rhombohedral antimony(0001) surface, film thickness 11.1 Å | DFT-LDA (remark: doubtful) | density of states N(E) averaged over approximately E_F ± 0.2 eV: 0.064 states/eV per atom
ordered In0.8Ga0.2Te(100) surface [C2/m, no. 12], film thickness 18.6 Å | DFT (PBEsol) | density of states N(E) averaged over approximately E_F ± 0.2 eV: 0.423 states/eV per atom
D019 Fe3Ge(0001) surface [P63/mmc, no. 194], film thickness 8.3 Å | DFT (PBE) | density of states N(E) averaged over approximately E_F ± 0.2 eV: 0.734 states/eV per atom | DOS spin polarization near E_F: -18.77 % | maximum local spin moment: 2.231 μ_B
NbVP2 [Imm2, no. 44] | DFT (PBE) (remark: doubtful) | density of states N(E) averaged over approximately E_F ± 0.2 eV: 0.237 states/eV per atom
CsFe2SiAs [I4mm], (100) surface, 7.3 Å film | DFT (PBEsol) | density of states N(E) averaged over approximately E_F ± 0.2 eV: 0.844 states/eV per atom | DOS spin polarization near E_F: -42.75 % | maximum local spin moment: 2.228 μ_B
delafossite PtCoO2(11-20) surface, film thickness 5.6 Å | DFT (r2SCAN) | density of states N(E) averaged over approximately E_F ± 0.2 eV: 0.369 states/eV per atom
RhAuPb4 [I422], (100) surface, 13.9 Å film | DFT-LDA | density of states N(E) averaged over approximately E_F ± 0.2 eV: 0.513 states/eV per atom
Nb2WMo3 [Cmm2] | DFT (PBEsol) | density of states N(E) averaged over approximately E_F ± 0.2 eV: 0.566 states/eV per atom
FeNiB2 [Pmc21], (010) surface, 11.7 Å film | DFT-LDA (remark: doubtful) | density of states N(E) averaged over approximately E_F ± 0.2 eV: 0.655 states/eV per atom
V4GaS8 [F-43m], (001) surface, 9.6 Å film | WC | density of states N(E) averaged over approximately E_F ± 0.2 eV: 0.536 states/eV per atom | DOS spin polarization near E_F: 2.29 % | maximum local spin moment: 0.927 μ_B
LaPd2Al2 [P4/nmm] | DFT (PBEsol) | density of states N(E) averaged over approximately E_F ± 0.2 eV: 0.771 states/eV per atom
ordered W0.5Mo0.5Te2 [Pmn21, no. 31], 2D sheet, 2 monolayers | DFT (PBE) | density of states N(E) averaged over approximately E_F ± 0.2 eV: 0.220 states/eV per atom
Zr3Cd, (111)-oriented film, around 8 angstroms thick, outermost cadmium swapped out for thallium | DFT (PBEsol) | density of states N(E) averaged over approximately E_F ± 0.2 eV: 1.739 states/eV per atom
CaCu2Si2(100) surface [I4/mmm, no. 139], film thickness 4.1 Å | DFT (r2SCAN) | density of states N(E) averaged over approximately E_F ± 0.2 eV: 0.540 states/eV per atom
RuRhAgAl(110) surface [F-43m, no. 216], film thickness 8.7 Å | DFT (PBE) | density of states N(E) averaged over approximately E_F ± 0.2 eV: 1.443 states/eV per atom
RhCo(11-20) surface [R-3m, no. 166], film thickness 4.0 Å | DFT (PBE) | density of states N(E) averaged over approximately E_F ± 0.2 eV: 1.626 states/eV per atom | DOS spin polarization near E_F: -33.48 % | maximum local spin moment: 2.094 μ_B
titanium monoselenide(001) surface [Pnma, no. 62], film thickness 12.3 Å | DFT (r2SCAN) | density of states N(E) averaged over approximately E_F ± 0.2 eV: 1.056 states/eV per atom
GaBSb2 [R3m] | DFT (PBE) | density of states N(E) averaged over approximately E_F ± 0.2 eV: 0.059 states/eV per atom
CSi3 [R3m] | MS2 | density of states N(E) averaged over approximately E_F ± 0.2 eV: 0.200 states/eV per atom | average band velocity magnitude at E_F: 7.902 10⁵ m/s
ScCoSi(010) surface [Pnma, no. 62], film thickness 7.9 Å | DFT (PBEsol) | density of states N(E) averaged over approximately E_F ± 0.2 eV: 0.898 states/eV per atom
Cu2NiSn [P21/m], (010) surface, 8.6 Å film | DFT (r2SCAN) | density of states N(E) averaged over approximately E_F ± 0.2 eV: 0.435 states/eV per atom
GeSi2C2Sn [Cm, no. 8] | DFT (r2SCAN) | density of states N(E) averaged over approximately E_F ± 0.2 eV: 0.050 states/eV per atom
C40 tantalum disilicide(0001) surface, film thickness 8.7 Å | DFT (r2SCAN) | density of states N(E) averaged over approximately E_F ± 0.2 eV: 0.671 states/eV per atom
NbW2S6 [Cm, no. 8], 2D sheet, 1L nanosheet | r2SCAN+D3(BJ) | density of states N(E) averaged over approximately E_F ± 0.2 eV: 0.304 states/eV per atom
bcc Fe [Im-3m], (001) surface, 8.5 Å film | DFT (PBEsol) | density of states N(E) averaged over approximately E_F ± 0.2 eV: 1.218 states/eV per atom | DOS spin polarization near E_F: -33.49 % | maximum local spin moment: 2.958 μ_B
PtNiSe2 [R3m, no. 160] | PBE+D3(BJ) | density of states N(E) averaged over approximately E_F ± 0.2 eV: 0.564 states/eV per atom | average band velocity magnitude at E_F: 5.767 10⁵ m/s
TaNb [Cmme] | PW91 | density of states N(E) averaged over approximately E_F ± 0.2 eV: 1.448 states/eV per atom | average band velocity magnitude at E_F: 4.423 10⁵ m/s
Au2AlSn(11-20) surface [P-6m2, no. 187], film thickness 8.2 Å | DFT (PBEsol) | density of states N(E) averaged over approximately E_F ± 0.2 eV: 0.338 states/eV per atom
CsCl-type RuTi | DFT (PBEsol) | density of states N(E) averaged over approximately E_F ± 0.2 eV: 0.254 states/eV per atom | average band velocity magnitude at E_F: 7.104 10⁵ m/s
TiTaCN [R3m, no. 160] | DFT (r2SCAN) | density of states N(E) averaged over approximately E_F ± 0.2 eV: 0.317 states/eV per atom | average band velocity magnitude at E_F: 7.007 10⁵ m/s
CuFeI4 [P2/m, no. 10], 2D sheet, 2 monolayers | rev-vdW-DF2 | density of states N(E) averaged over approximately E_F ± 0.2 eV: 1.026 states/eV per atom | DOS spin polarization near E_F: -38.41 % | maximum local spin moment: 3.415 μ_B
6R-TaS2 [R3m], sheet, 4 layers | PBE+D3(BJ) | density of states N(E) averaged over approximately E_F ± 0.2 eV: 0.574 states/eV per atom